Task: estimate the HSE12 result for LaAlTa2O8 (space group P2).
Answer: theoretical band gap 5.73 eV

Q: What does HSEsol give for the (100) surface of Ba2Sr3Pd (space group Immm) (8.8 Å thin film)?
A: The theoretical band gap is 0.00 eV.